Simulation summary

When substitutional Co on the Al site in wurtzite AlN (charge -1, spin 3/2, about C3v symmetry, nucleus: Co with 4 N at 2.02 to 2.03 Å, part of the defect and with the most spin) is calculated with hybrid DFT (HSE06), the net spin on the atom (in its Voronoi cell) is 2.654 electrons, the net s spin on the atom (in its PAW sphere) is 0.012 electrons, the net p spin on the atom (in its PAW sphere) is 0.069 electrons and the net d spin on the atom (in its PAW sphere) is 2.510 electrons.

We ran r²SCAN+rVV10 on a freestanding ZrO2 membrane with (-111) faces and 6 cation layers, derived from the monoclinic P21/c polymorph (bare surfaces, 1 Y_Zr paired with 1 H_i per 44 Å² of cell area, dopants in the cation layer just below the surface) (remark: not checked against measurements; the k-mesh can miss a band edge) and found that its ionisation energy (face near the dopants) is 6.77 eV, its ionisation energy (far face) is 6.69 eV, its electron affinity (face near the dopants) is 2.99 eV, its electron affinity (far face) is 2.91 eV and its computed band gap (counting any surface states) is 3.78 eV.

We ran r²SCAN+rVV10 on one iridium atom adsorbed on a 1T-phase PtSe2 monolayer and found that its distance to the nearest Se atom (at the easiest hop's saddle) is 2.31 Å, its height above the clean surface's outermost atom (at the easiest hop's saddle) is 1.55 Å, its Bader charge (at the easiest hop's saddle) is -0.05 e and its magnitude of its Hirshfeld spin moment (at the easiest hop's saddle) is 0.51 μB.

We ran DFT (r2SCAN) on diffusion of the pair of substitutional Mg and a vacancy on Ni sites in bulk MnP-type NiSi (remark: not checked against measurements; a path might leave an antisite behind) and found that its migration barrier is 2.39 eV.

When a shorted capacitor of polar (Pca21) Hf0.5Zr0.5O2 (001) between O-ended IrO2(100) electrodes (8 cation planes thick, ordered alloy, rutile IrO2 strained to fit the film, abrupt single-domain model, polarization counted from cubic fluorite, with 1/2 N added for each outermost cation at its top interface, polarized away from the top interface) is calculated with spin-polarized r²SCAN+rVV10 on geometries relaxed without spin (remark: the same calculation in HSE06 missed its lab check; an electrode reconstructed), the electron barrier (interface that the polarization points away from) is 2.96 eV, the electron barrier (interface that the polarization points toward) is 1.59 eV, the hole barrier (interface that the polarization points away from) is 1.60 eV and the hole barrier (interface that the polarization points toward) is 2.98 eV.

When thermal ALD of tungsten films on W(110) from WOF4, with (CH3)3CNH2 as the second reactant (doses: 10 Pa for 2 s then 100 Pa for 10 s, with 5 s purges) is calculated with a mean-field microkinetic model on r²SCAN+rVV10//rev-vdW-DF2 (worse than guessing on published processes) (remark: this model missed its lab check; saturation is unsure, as dense layers rebuild the surface; no growth of W; that may be false, as this functional puts deposition too far uphill), the net W growth per cycle (100 °C) is 0.00 atoms/nm², the net W growth per cycle (300 °C) is 0.00 atoms/nm² and the net W growth per cycle (400 °C) is 0.00 atoms/nm².

We ran r²SCAN+rVV10 on the band of the rock of CH3 bonded to C (mixed with the rock of CH2 bonded to C and N; N-C stretch of CH2 bonded to C and N; the highest in wavenumber of 7 such; one mode per cell) at the reacting site after the step O-H* + Hf(NEt2)4 → O-Hf(NEt2)3* + HNEt2 on α-cristobalite SiO2(101) slab bearing 4.9 single silanols (≡Si-OH) per square nanometer of surface (1.6 nm² per periodic cell) (remark: such values missed their lab check in r2SCAN+rVV10; the product may have lower forms) and found that its harmonic wavenumber is 1210 cm-1.

When an N vacancy near the interface of Si3N4 on the polar faces of Al0.25Ga0.75N (1.8 Å into the amorphous Si3N4 from interface 2, the N face, (000-1), of Al0.25Ga0.75N against Si3N4, total charge +2, reaction: H in the N vacancy → the vacancy + H on a nearby anion) is calculated with r²SCAN + harmonic transition-state theory (remark: one path at one site in one model; only H's modes are counted; no tunnelling; not checked against measurements), the kinetic isotope effect on the forward rate, hydrogen over deuterium (at 125 °C) is 2.0, the kinetic isotope effect on the forward rate, hydrogen over deuterium (at 400 °C) is 1.7, the kinetic isotope effect on the reverse rate, hydrogen over deuterium (at 125 °C) is 3.6 and the kinetic isotope effect on the reverse rate, hydrogen over deuterium (at 400 °C) is 2.2.